Simulation summary

compound  space group  case  method  remark  result
(001) CrPd2Au6 surface  No. 12  d_slab = 6.1 Å  PBEsol  not the ground state  density of states N(E) averaged over approximately EF ± 0.2 eV 0.622 states/eV per atom; spin polarisation of the electronic states near the Fermi level 38.09 %; maximum spin magnetic moment on a single atom 3.320 Bohr magnetons
CaMgMo2O8  P422  -  HSE03  doubtful  directional harmonic mean hole mass ⟨1/mh*⟩⁻¹ 1.748 m₀
BaZrWN4  P21/m  -  PET-OMAD-S (machine-learned potential)  -  lowest zone-centre optic mode frequency (negative when imaginary) -47.79 cm⁻¹
BaSrZr2As4O16  C2/m  -  HSE06  -  mean Ba–neighbor distance (6 nearest neighbors) 2.770 Å; mean Sr–neighbor distance (6 nearest neighbors) 2.686 Å
(110) Ca3Pd2Ag surface  No. 123  d_slab = 5.0 Å  HISS  -  work function 2.59 eV
CdGePAs  No. 5  indium incorporated on the germanium sublattice, 1 in every 10 substituted  HSE06  -  substitution energy 0.58 eV
Cd5HgSe4Te2  No. 8  bismuth incorporated on the tellurium sublattice (next to 3 Cd and 1 Hg), 1 in every 6 substituted  PBEsol  doubtful  substitution energy 1.62 eV
(001) BaIrIn2 surface  No. 63  d_slab = 16.1 Å  HSE03+SOC  -  work function 3.51 eV
YAuO  No. 129  -  r²SCAN+rVV10  -  ΔEf -2.46 eV atom⁻¹
(001) CaCoGa4 surface  No. 51  d_slab = 13.5 Å  HSE06  doubtful: it includes the strain energy of another functional's geometry  surface energy 1.03 J/m^2
LaYSc2O6  Pmn21  (110) surface, 9.3 Å film  r2SCAN  -  electron affinity 1.28 eV
Sr2CaCu3O6  No. 12  -  PBEsol  -  atomic volume 12.5 A^3/atom
ordered Hg0.5Zn0.5Te  No. 3  gold incorporated on the mercury sublattice (site 1 of 2), 1 in every 6 substituted  vdW-DF2  -  calculated electronic gap between occupied and empty levels 0.000 eV
TaTi2Sn2Se10  No. 12  -  OFR2  -  density of states N(E) averaged over approximately EF ± 0.4 eV 0.322 states/eV per atom
Fe3Co4NiB4  No. 35  neutral antisite nickel on the iron sublattice (next to 4 B, 8 Co, 2 Fe and 1 Ni), 36-atom supercell  HSE06  -  density of states N(E) averaged over approximately EF ± 0.4 eV 0.233 states/eV per atom; spin polarisation of the electronic states near the Fermi level -11.18 %; M_tot per cell 39.62 Bohr magnetons; maximum spin magnetic moment on a single atom 3.002 Bohr magnetons
Zr7C3N4  No. 12  boron incorporated on the nitrogen sublattice (site 1 of 2), 1 in every 12 substituted  r2SCAN  -  lattice parameter a 5.706 Å; b-axis length 3.294 Å; unit cell dimension c 18.90 Å; average distance from the dopant site to its 6 nearest neighbors 2.362 Å; volume change per atom 0.926 %